Formula & Space group & Case & Theory & Theoretical band-gap energy [eV] \\
\hline
In$_{2}$GaAs$_{3}$ (indium gallium arsenide) & P3m1 & - & HSE06 & 0.38 \\
TaWS$_{4}$ (tantalum tungsten sulfide) & P$\bar{6}$m2 & +1% equibiaxial strain in (0001), other strain components zero & PBE+D3(BJ) & 0.00 \\
intermetallic Cd$_{3}$In & Immm & under uniaxial strain of +1.6% in the [100] direction & PBEsol+D3(BJ) & 0.00 \\
MgScYO$_{4}$ (magnesium scandium yttrium oxide) & Aem2 & at 3 GPa & r2SCAN & 4.16 \\